non-crystalline Ga$_2$O$_3$, Ga atom (bonded to 5 O; to 4 O without the defect; 3.74 Å from the defect) at interstitial H (charge -1; as H on metal; nearest metals Ga at 1.5 Å, Ga at 2.4 Å, Ga at 3.1 Å, Ga at 3.2 Å and Ga at 3.3 Å); r²SCAN (remark: not checked against measurements; a learned potential made the glass; usually not the lowest form at this charge; without the cell's charged background, about 0.2 eV higher per unit of positive charge; with the core hole its sign may differ); Ga 1s binding energy shift in the initial-state approximation, relative to the Ga mean in the pristine film: -0.38 eV; defect-induced initial-state shift in the Ga 1s binding energy of the same atom: -0.49 eV